Simulation summary

crystal; system; functional; remark; ΔE‡ relative to the separated reactants [eV]; Ea from the adsorbed state [eV]; transition-state energy difference between the inhibited and uninhibited surfaces (inhibited − uninhibited, each at its best site) [eV]; ΔEr for forming the adsorbed products from the non-interacting reactants [eV]
clean Mo(110) surface; "reaction Mo(PhEt)2 → C16H19Mo* + H* (by C-H scission; Mo(PhEt)2 = bis(ethylbenzene)molybdenum) at a full inhibitor layer of acetylacetone (enol) (bound by Hacac → C5H7O2* + ½ H2; 3.3 per nm²), less one molecule per cell,, A = 1.54 nm² per cell"; optB88-vdW//r²SCAN+rVV10; not checked against measurements; -0.03; 1.08; 2.83; -1.25